the a-Al0.6Hf0.4O1.24N0.31/gallium nitride interface was studied in dielectric-dependent PBE0 (remark: a learned potential made the glass), where its computed insulator bandgap Eg equals 5.506 eV.
amorphous Sc0.7Ga0.3O1.5 on GaN was studied in dielectric-dependent PBE0 (remark: a learned potential made the glass), where its computed insulator bandgap Eg equals 5.711 eV.
Within dielectric-dependent PBE0, the a-Ge0.8Hf0.2O2/gallium nitride interface (remark: a learned potential made the glass) is found to have a computed insulator bandgap Eg of 6.555 eV.
Within dielectric-dependent PBE0, the a-Al0.7Ti0.3O1.41N0.16/4H-SiC interface (remark: a learned potential made the glass) is found to have a computed insulator bandgap Eg of 5.380 eV.
Within dielectric-dependent PBE0, the a-ErPrO3/AlGaAs2 interface (remark: a learned potential made the glass; this method failed its lab check; 4f levels left out) is found to have a computed insulator bandgap Eg of 5.191 eV.
the a-Al0.8Hf0.2O1.6/silicon interface was studied in dielectric-dependent PBE0 (remark: a learned potential made the glass; this method failed its lab check), where its computed insulator bandgap Eg equals 7.077 eV.
Within dielectric-dependent PBE0, the a-Sr0.8Ta0.2O1.11N0.12/silicon interface (remark: a learned potential made the glass; this method failed its lab check) is found to have a computed insulator bandgap Eg of 4.563 eV.
Within dielectric-dependent PBE0, amorphous In2Ti2O7 on 4H-SiC (remark: a learned potential made the glass) is found to have a computed insulator bandgap Eg of 4.403 eV.
Within dielectric-dependent PBE0, the a-Si0.8Al0.2O1.38N0.35/4H-SiC interface (remark: a learned potential made the glass) is found to have a computed insulator bandgap Eg of 7.481 eV.
the a-Sc0.7Si0.3O1.65/germanium interface was studied in dielectric-dependent PBE0 (remark: a learned potential made the glass; this method failed its lab check), where its computed insulator bandgap Eg equals 6.839 eV.
Within dielectric-dependent PBE0, amorphous ScYO3 on 4H-SiC (remark: a learned potential made the glass) is found to have a computed insulator bandgap Eg of 5.881 eV.
amorphous Zr0.9Ti0.1O2 on monolayer MoSe2 was studied in dielectric-dependent PBE0 (remark: a learned potential made the glass; this method failed its lab check), where its computed insulator bandgap Eg equals 5.525 eV.